DFT results

[PET-OMat-S (machine-learned potential)] La₂NiZn [Amm2], at 3 GPa (remark: without LO-TO splitting): top zone-centre optical mode = 182 1/cm
[PET-OMat-S (machine-learned potential)] V6Al2C [Immm] (remark: doubtful; without LO-TO splitting): top zone-centre optical mode = 713 1/cm